| formula | symmetry | system | method | remark | result |
|---|---|---|---|---|---|
| Au6 Ge1 Sn1 | Pmm2, no. 25 | (001) biaxial strain, ε = -0.8% | PET-MAD-S 1.6 (machine-learned potential) | doubtful: it relaxed to a cell whose proportions differ from the given one's by over 8% | volume 18.4 A^3/atom |
| Au2 In1 Pd1 | P3m1, no. 156 | - | SevenNet-l3i5 (machine-learned potential) | - | wavenumber of the lowest-lying optical phonon at the Brillouin zone centre (negative if imaginary) 51.05 1/cm |
| Ge5 Si4 Sn1 | R3m, no. 160 | - | AM05 | doubtful: it includes the strain energy of another functional's geometry | formation enthalpy 0.06 eV atom⁻¹ |
| Ga1 In1 S3 | C2/m, no. 12 | (100) biaxial strain, ε = +2% | PBE | doubtful | hole effective mass (harmonic mean over directions) 1.046 m0 |